* monoclinic Sr2K4SiP4 (#9): r²SCAN+rVV10 shifted to the HSE06 gap long-wavelength refractive index 2.46, high-frequency dielectric constant 6.03, refractive index at a wavelength of 589 nm 2.80, birefringence Δn at long wavelengths 0.039, optical birefringence at 589 nm 0.088, threshold energy for direct absorption of 1 per micrometer 1.72 eV
* monoclinic Cd2K2OSe2 (#12): r²SCAN+rVV10 shifted to the HSE06 gap long-wavelength refractive index 2.18, high-frequency dielectric constant 4.75, refractive index at a wavelength of 589 nm 2.34, birefringence Δn at long wavelengths 0.094, optical birefringence at 589 nm 0.132, threshold energy for direct absorption of 1 per micrometer 2.46 eV